compound, symmetry, case, functional, remark, result, experiment
tetragonal Cr2C (dichromium carbide), #140, -, r2SCAN, -, reflectance at 589 nm 64.57 %; optical constant n at 589 nm 3.698; extinction coefficient k at 589 nm 4.436; optical constant n at 193 nm 1.989; extinction coefficient k at 193 nm 2.582, -
CoTi3Cu4, P4mm, +1.8% shear strain between [110] and [001], r2SCAN, -, reflectance at 589 nm 61.21 %; optical constant n at 589 nm 2.671; extinction coefficient k at 589 nm 3.750; optical constant n at 193 nm 1.027; extinction coefficient k at 193 nm 1.930, -
tetragonal CsAgF4 (cesium tetrafluoroargentate(III)), #123, -, PBEsol, doubtful: two programs disagree under PBEsol, reflectance at 589 nm 14.52 %; optical constant n at 589 nm 0.748; extinction coefficient k at 589 nm 0.667, -
orthorhombic AgAlS2 (silver aluminum sulfide), #38, -, PBEsol, -, reflectance at 589 nm 23.63 %; optical constant n at 589 nm 2.866; extinction coefficient k at 589 nm 0.253; optical constant n at 193 nm 2.377; extinction coefficient k at 193 nm 1.959, "AgAlS2 (chalcopyrite, I-42d): refractive index = 2.3"
NiRu7, P-6m2, -1.5% biaxial strain in the (10-10) plane, PBEsol, -, reflectance at 589 nm 69.98 %; optical constant n at 589 nm 4.919; extinction coefficient k at 589 nm 5.523; optical constant n at 193 nm 0.781; extinction coefficient k at 193 nm 2.707, -
monoclinic HgPbSSe, #10, -, r2SCAN, -, reflectance at 589 nm 53.48 %; optical constant n at 589 nm 4.962; extinction coefficient k at 589 nm 2.668; optical constant n at 193 nm 1.159; extinction coefficient k at 193 nm 1.637, -
tetragonal In5CoY, #123, -, r2SCAN, -, reflectance at 589 nm 64.12 %; optical constant n at 589 nm 4.138; extinction coefficient k at 589 nm 4.442; optical constant n at 193 nm 0.806; extinction coefficient k at 193 nm 2.294, -
La2BiAlO6, I4/m, -, r2SCAN, -, reflectance at 589 nm 16.65 %; optical constant n at 589 nm 2.379; extinction coefficient k at 589 nm 0.000; optical constant n at 193 nm 2.436; extinction coefficient k at 193 nm 1.202, -
rhombohedral MnAg2SeO6, #146, -, PBEsol, -, reflectance at 589 nm 33.84 %; optical constant n at 589 nm 3.253; extinction coefficient k at 589 nm 1.257; optical constant n at 193 nm 1.833; extinction coefficient k at 193 nm 1.015, -
Ba2Mg2SiGe, Pmc21, -, B3LYP, -, reflectance at 589 nm 46.83 %; optical constant n at 589 nm 4.744; extinction coefficient k at 589 nm 1.641; optical constant n at 193 nm 0.966; extinction coefficient k at 193 nm 2.025, -
cubic OsLaRa2O6, #225, +3% biaxial (001) strain at constant perpendicular cell length, PBEsol, -, reflectance at 589 nm 21.02 %; optical constant n at 589 nm 2.692; extinction coefficient k at 589 nm 0.048; optical constant n at 193 nm 2.425; extinction coefficient k at 193 nm 1.607, -
orthorhombic SnGe3S4, #47, -, PBEsol, -, reflectance at 589 nm 63.25 %; optical constant n at 589 nm 5.122; extinction coefficient k at 589 nm 4.275; optical constant n at 193 nm 1.063; extinction coefficient k at 193 nm 1.805, -
hexagonal SnHgSeTe, #186, P = 1.5 GPa, rev-vdW-DF2, -, reflectance at 589 nm 40.77 %; optical constant n at 589 nm 3.894; extinction coefficient k at 589 nm 1.532; optical constant n at 193 nm 1.159; extinction coefficient k at 193 nm 1.942, -
tetragonal AgLi8, #139, -, r2SCAN, -, reflectance at 589 nm 93.01 %; optical constant n at 589 nm 0.214; extinction coefficient k at 589 nm 3.284; optical constant n at 193 nm 0.544; extinction coefficient k at 193 nm 0.868, -
orthorhombic Al8Ni2Rh4PtIr, #44, -, PBEsol, -, reflectance at 589 nm 49.74 %; optical constant n at 589 nm 2.059; extinction coefficient k at 589 nm 2.651; optical constant n at 193 nm 2.056; extinction coefficient k at 193 nm 1.864, -
Mn3Ta5, P4/mmm, -, PBEsol, -, reflectance at 589 nm 63.79 %; optical constant n at 589 nm 4.764; optical constant n at 193 nm 1.525; extinction coefficient k at 193 nm 2.956, -
normal spinel magnesium aluminate, -, "+1.5% strain along the [111] axis, no transverse cell relaxation", r2SCAN, -, reflectance at 589 nm 6.584 %; optical constant n at 589 nm 1.690; extinction coefficient k at 589 nm 0.000; optical constant n at 193 nm 1.941; extinction coefficient k at 193 nm 0.146, "unstrained MgAl2O4 (spinel, Fd-3m): refractive index = 1.72 (visible light)"
tetragonal Pb3InPt4La2, #115, lattice parameters set to La2Pt4InSn3 values, PBEsol, -, reflectance at 589 nm 52.78 %; optical constant n at 589 nm 2.396; extinction coefficient k at 589 nm 2.961; optical constant n at 193 nm 1.612; extinction coefficient k at 193 nm 2.018, -
monoclinic PbBa4SeI2, #10, -4.5% biaxial strain parallel to (001), r2SCAN, -, reflectance at 589 nm 22.40 %; optical constant n at 589 nm 2.421; extinction coefficient k at 589 nm 0.880; optical constant n at 193 nm 1.867; extinction coefficient k at 193 nm 1.444, -
CuAu-ordered copper indium sulfide, #115, -, WC, -, reflectance at 589 nm 25.80 %; optical constant n at 589 nm 2.811; extinction coefficient k at 589 nm 0.793; optical constant n at 193 nm 1.905; extinction coefficient k at 193 nm 1.749, "CuInS2 (chalcopyrite, I-42d): refractive index = 2.6"
A7 P, R-3m, -2% biaxial strain in the (0001) plane, rev-vdW-DF2, -, reflectance at 589 nm 58.89 %; optical constant n at 589 nm 4.535; extinction coefficient k at 589 nm 3.673; optical constant n at 193 nm 1.050; extinction coefficient k at 193 nm 3.079, "unstrained P (I-43m): refractive index = 2.1442 (at 589 nm, isotropic form)"
cubic RbTl2AsF6, #225, lattice parameters set to Cs2RbAsF6 values, GW (G0W0@PBEsol), -, reflectance at 589 nm 6.288 %; optical constant n at 589 nm 1.669; extinction coefficient k at 589 nm 0.000; optical constant n at 193 nm 2.023; extinction coefficient k at 193 nm 0.056, -
tetragonal Ti2LaBaN5, #123, -, LAK, -, reflectance at 589 nm 19.43 %; optical constant n at 589 nm 2.414; extinction coefficient k at 589 nm 0.573; optical constant n at 193 nm 2.022; extinction coefficient k at 193 nm 1.298, -
tetragonal WV2HfO10, #75, P = 10 GPa, PBEsol, doubtful: two programs disagree under PBEsol, reflectance at 589 nm 21.92 %; extinction coefficient k at 193 nm 1.379, -
tetragonal In2Ca3O6, #139, -, HSE06+BSE, -, reflectance at 589 nm 12.71 %; optical constant n at 589 nm 2.108, -
tetragonal Zn6NiMn, #139, P = 3 GPa, r2SCAN, -, reflectance at 589 nm 54.37 %; optical constant n at 589 nm 2.461; extinction coefficient k at 589 nm 3.097; optical constant n at 193 nm 0.935; extinction coefficient k at 193 nm 2.208, -
Zr2Al3, Fdd2, -, PBEsol, -, reflectance at 589 nm 51.70 %; optical constant n at 589 nm 3.472; extinction coefficient k at 589 nm 2.959; optical constant n at 193 nm 1.443; extinction coefficient k at 193 nm 2.803, -
Pt2Cu3Au3, Pm, Pm order with 33% unlike pairs, r2SCAN, -, reflectance at 589 nm 67.23 %; optical constant n at 589 nm 1.825; extinction coefficient k at 589 nm 3.781; extinction coefficient k at 193 nm 1.587, -
SrCaRu2O6, P4/mmm, on the lattice of SrCaSn2O6, mTASK, -, reflectance at 589 nm 14.69 %; optical constant n at 589 nm 1.152; extinction coefficient k at 589 nm 0.878; optical constant n at 193 nm 1.675; extinction coefficient k at 193 nm 1.000, -
tetragonal Bi5GeS4, #87, -, PBEsol, -, reflectance at 589 nm 70.70 %; optical constant n at 589 nm 2.577; extinction coefficient k at 589 nm 4.731; optical constant n at 193 nm 1.227; extinction coefficient k at 193 nm 1.385, -
monoclinic CuAgS2, #14, -, PBEsol, -, reflectance at 589 nm 51.16 %; optical constant n at 589 nm 2.055; extinction coefficient k at 589 nm 2.738; optical constant n at 193 nm 1.747; extinction coefficient k at 193 nm 1.857, -
rhombohedral InSbSeTe2, #160, P = 2 GPa, rev-vdW-DF2, -, reflectance at 589 nm 60.43 %; optical constant n at 589 nm 4.537; extinction coefficient k at 589 nm 3.900; optical constant n at 193 nm 1.397; extinction coefficient k at 193 nm 1.641, -